Task: estimate the r2SCAN+rVV10 result for the reaction Si-O + H2 → Si-H + H-O of one molecule with one Si-O bond in Hf2Si2O5N2 glass (at one 1.63 Å bond picked for a low product, with the attacked Si bonded to 1 O and 3 N, and the leaving O to 1 Si and 2 Hf at angles of 123° and 126° to the bond) (remark: a learned potential made the glass).
Answer: ΔZPE of the pre-reaction complex (vs. free molecule + bare glass) 0.11 eV

Task: estimate the r2SCAN-D4//ωB97X-D3(BJ) result for the homogeneous gas-phase conversion of Ti(CH3)Cl3 to Ti(N(CH3)2)(CH3)Cl2 by ligand exchange with Al(N(CH3)2)3 releasing Al(N(CH3)2)2Cl (remark: not checked against measurements).
Answer: enthalpy change of the reaction at 298 K -33.0 kJ/mol

Q: What does rev-vdW-DF2 give for the adsorbed acetylacetonato complex IrO(acac) on Ir(100) (acac: acetylacetonate)?
A: The shortest Ir_ads–Ir_surf distance is 2.54 Å, the minimum adsorbate–surface C–Ir distance is 2.17 Å, the minimum adsorbate–surface O–Ir distance is 1.97 Å, the maximum C–C bond distance in the adsorbate is 1.52 Å, the longest Ir-O bond length in the adsorbate is 2.11 Å and the longest C-O bond length in the adsorbate is 1.41 Å.

Q: What does LAK on r2SCAN geometries give for a Ga atom (bonded to 3 O and 1 H; to 4 O without the defect; 1.76 Å from the defect) at an O vacancy holding one H (charge +1; as H on metal; the missing O was bonded to 1 In and 2 Ga; nearest metals Ga at 1.8 Å, Ga at 1.9 Å, In at 2.4 Å, Ga at 3.2 Å and Ga at 3.5 Å) in amorphous phase of In-Ga-Zn-O with 1:4:1 cation stoichiometry (remark: such values missed their lab check; a learned potential made the glass)?
A: The gallium-71 quadrupolar coupling C_Q is 23.9 MHz.

Task: estimate the r²SCAN result for the substitutional-interstitial Ru-H pair (Ru on the Mo site) in cubic molybdenum in Im-3m (108-site supercell, pair separation 4.76 Å, 1 common host neighbor, H coordinated by 4 Mo).
Answer: shortest hydrogen-molybdenum distance 1.83 Å

Q: What does r²SCAN give for an O atom (bonded to 3 In and 1 Ga; 3.07 Å from the defect) at an O vacancy holding one H (charge +1; as H on metal; the missing O was bonded to 3 In; nearest metals In at 1.9 Å, In at 2.1 Å, In at 2.3 Å, In at 3.1 Å and Ga at 3.3 Å) in amorphous phase of In-Ga-Zn-O with 2:1:1 cation stoichiometry (remark: not checked against measurements; a learned potential made the glass; without the cell's charged background, about 0.2 eV higher per unit of positive charge; with the core hole its sign may differ)?
A: The initial-state ΔBE(O 1s) vs. the O mean in the defect-free film is 0.23 eV and the O 1s binding energy shift without final-state effects, relative to the same atom in the absence of the defect is 0.03 eV.

Task: estimate the r²SCAN result for yttrium diffusion via vacancies in hexagonal niobium mononitride in P-6m2 (replacing niobium, with a niobium-site vacancy as its partner).
Answer: net atomic charge of Y from Bader analysis, lowest-energy state 1.74 e, Y magnetic moment in the lowest-energy configuration 0 μ_B, defect relaxation volume in the ground state 0.9 Å^3, d_min(Y-N) in the lowest-energy configuration 2.27 Å and d_min(Y-Nb) in the lowest-energy configuration 2.89 Å

Task: estimate the r2SCAN+rVV10 result for polar orthorhombic (Pca21) Hf0.75Zr0.25O2 with Ti on 6.25% of the cation sites (stress-free, one quasi-random Hf23Zr7Ti2O64 cell, uniform polarization reversal with oxygen crossing the cation planes, through Pbcm).
Answer: transition-state cell volume normalized per cation site 32.22 Å^3 and calculated bandgap (at the transition state) 3.54 eV

Q: What does optB88-vdW//rev-vdW-DF2 give for CHCHCCHCH2CHC* + O* → CCHCH2CHCCHC* + OH* on Pt(111) (remark: the same calculation in rev-vdW-DF2 missed its lab check)?
A: The activation energy relative to the separately adsorbed reactants is 1.66 eV.

Task: estimate the ωB97M-V//r2SCAN+rVV10 result for the reaction Ga(CH3)3(g) → Ga(CH3)2* + CH3* (dissociative adsorption; Ga(CH3)2 goes to the As atom and CH3 to the In atom) at two bonded surface atoms (bare In and bare As) on clean (110) surface of GaAs (surface cell area 1.35 nm²) (remark: not checked against measurements; the adsorbed state is at another site).
Answer: ΔE_ads before reaction (negative if bound) -0.96 eV

Q: What does RPBE give for diffusion of the interstitial F along the Σ5 (310)[001] symmetric tilt grain boundary in L12 Al3Sc (remark: not checked against measurements)?
A: The point-defect segregation energy from bulk Al3Sc (negative if exothermic) is -1.29 eV.

Task: estimate the r2SCAN+rVV10 result for the reaction AsH2C(CH3)3(g) → AsHC(CH3)3* + H* (dissociative adsorption; AsHC(CH3)3 goes to the Ge rest atom and H to the Ge adatom) at an adatom and the nearest rest atom (bare Ge and bare Ge) on clean Ge(111)-2×2 adatom surface (surface cell area 1.66 nm²) (remark: not checked against measurements).
Answer: ΔE_ads before reaction (negative if bound) -0.54 eV and energy of reaction, from isolated reactants to product -1.25 eV

Q: What does r²SCAN give for a Zn atom (bonded to 5 O; 2.46 Å from the defect) at interstitial H (charge -1; as a hydroxyl; nearest metals Zn at 2.2 Å, Ga at 2.5 Å, Zn at 2.5 Å, Zn at 2.7 Å and Ga at 3.0 Å) in gallium zinc oxide (amorphous, 1 Ga per 1 Zn) (remark: not checked against measurements; a learned potential made the glass; metals trap two of the electrons; without the cell's charged background, about 0.2 eV higher per unit of positive charge; with the core hole its sign may differ)?
A: The initial-state ΔBE(Zn 1s) vs. the Zn mean in the defect-free film is -0.07 eV and the Zn 1s binding energy shift without final-state effects, relative to the same atom in the absence of the defect is 0.06 eV.

Task: estimate the r2SCAN+rVV10//rev-vdW-DF2 result for the reaction SiH2I2* → SiH2I* + I* on Si-terminated PtSi(011) (axes b < a < c) precovered with 5.1 F per nm² (1.58 nm² cell) (remark: the same calculation in rev-vdW-DF2 missed its lab check on clean surfaces' barriers; the barrier may be too high, as the path starts above the reactants' lowest state; the surface itself rearranges; the layer rearranges into a higher form than its reference, and a lower one may exist).
Answer: E_TS − E(separately adsorbed products) 1.20 eV and transition-state energy relative to the gas-phase reactant 0.65 eV

Task: estimate the PBEsol on r2SCAN geometries result for one impact of a neutral 50 eV Ar atom on free monolayer of h-BN (incident along the normal, aimed at a point 0.1 Å from the highest B atom, on a line that passes 0.10 Å from B at the top and 1.38 Å from N at the top, slab at 0 K) (remark: not checked against measurements; one trajectory, not a mean).
Answer: total-energy difference, final state (relaxed slab, departed species at rest) minus initial state (undisturbed slab, free projectile) 17.00 eV

Q: What does LC-ωPBE-D3(BJ)/SMD//B3LYP-D4 give for Si-O bond cleavage in SiF3-OSi(OH)3 by H2O(aq) aided by AcOH, with SiF3-OSi(OH)3 as a model cluster for SiO2 (3 additional explicit water molecules, 1 M etchant, associative mechanism) (remark: this method missed its lab check)?
A: The relative Gibbs energy of TS4 (Si-O bond breaking, 25 °C, separated reactants set to zero) is 34.8 kJ/mol and the Gibbs free energy change from the separated reactants to the product complex at 25 °C is 26.1 kJ/mol.

Q: What does DD-RSH-CAM give for a barium dopant on an yttrium site in trigonal yttrium oxyfluoride?
A: The nearest-neighbor Ba-O distance (charge state -1) is 2.53 Å and the barium displacement from the lattice site in the -1 charge state is 0.13 Å.

Q: What does harmonic transition-state theory on RPBE//rev-vdW-DF2 give for the reaction SiH3F* → SiH3* + F* on Ni/Si-terminated NiSi(010) (axes b < a < c)?
A: The log10 k_f(200 °C) in s⁻¹ is 5.1, the log10 k_f(300 °C) in s⁻¹ is 6.4, the log10 k_f(400 °C) in s⁻¹ is 7.4 and the log10 of the reaction probability per incident gas molecule at 300 °C is -7.7.

Task: estimate the r²SCAN result for rhodium diffusion via vacancies in cubic titanium monocarbide in Fm-3m (replacing titanium, with a titanium-site vacancy as its partner).
Answer: net atomic charge of Rh from Bader analysis, lowest-energy state 0.28 e, Rh magnetic moment in the lowest-energy configuration 0 μ_B, defect relaxation volume in the ground state -2.2 Å^3 and d_min(Rh-C) in the lowest-energy configuration 2.12 Å

Q: What does r²SCAN give for C replacing O, with added H, close to the interface of the a-SiO2/a-InGaZnO4 heterostructure, model no. 2 (at a depth of 3.4 Å in amorphous InGaZnO4 from interface 2) (remark: one site in one model; includes a wider rearrangement of the stack; not checked against measurements)?
A: The H binding energy at fixed charge state q = +3 (free-atom reference, positive = bound) is 2.88 eV, the H binding energy at fixed charge state q = +2 (free-atom reference, positive = bound) is 2.50 eV, the H binding energy at fixed charge state q = +1 (free-atom reference, positive = bound) is 3.42 eV and the H binding energy at fixed charge state q = 0 (free-atom reference, positive = bound) is 3.68 eV.

Q: What does r²SCAN give for interstitial B at the Σ3 (112)[1-10] symmetric tilt grain boundary in fluorite CoSi2 (most stable interstitial site that displaces no host atom, one solute atom per 1.04 nm²) (remark: not checked against measurements; it's nearly two separate defects in one place)?
A: The segregation energy from its most stable form, which pushes one Co off its site into an interstice, in bulk CoSi2 (negative if bound) is 0.11 eV.

Task: estimate the binary-encounter-Bethe (BEB) theory on G0W0 levels//ωB97X-D3(BJ) result for gaseous Zr(NCO)(OMe)3 (name: (isocyanato)trimethoxozirconium) (remark: not checked against measurements).
Answer: Maxwellian electron-impact ionization rate coefficient at T_e = 2 eV 4.3e-16 m³/s, Maxwellian electron-impact ionization rate coefficient at T_e = 3 eV 3.8e-15 m³/s, Maxwellian electron-impact ionization rate coefficient at T_e = 5 eV 2.7e-14 m³/s and Maxwellian electron-impact ionization rate coefficient at T_e = 10 eV 1.5e-13 m³/s

Q: What does TASK give for a near-interface Ge vacancy in GeO2/Ge(001) (5.1 Å into the Ge from interface 1, at a site bonded to 4 Ge) (remark: one site in one model; one charge is only metastable; a nearby site is lower; a lower state of another sort isn't counted; not converged with the cell's size; the same calculation in HSE06 missed its lab check)?
A: The Fermi energy relative to the Ge VBM at which charge states -3 and -4 are equally stable is 1.01 eV.

Q: What does r2SCAN on HSE06 geometries give for a zirconium dopant on an aluminum site neighboring a native nitrogen interstitial in wurtzite aluminum nitride in P63mc (charge -1, spin 1/2, about C1 symmetry, nucleus: Al with 4 N at 1.76 to 1.91 Å, 3.36 Å from the atom with the most spin) (remark: this charge is never the stable one)?
A: The e²qQ/h of ²⁷Al is -8.10 MHz and the local spin population from Voronoi analysis is -0.001 electrons.